HSE06 on r2SCAN geometries run on melt-quenched amorphous InGaZnO4 (quench rate 3 K/ps), Ga atom (bonded to 4 O; 2.96 Å from the defect) at interstitial H (charge -1; as H on metal; nearest metals Zn at 1.5 Å, Ga at 2.5 Å, Ga at 2.7 Å, In at 2.9 Å and Ga at 3.0 Å) (remark: such values missed their lab check; a learned potential made the glass; usually not the lowest form at this charge; includes a lasting rearrangement of the glass) finished: ⁷¹Ga quadrupolar coupling constant C_Q = -13.5 MHz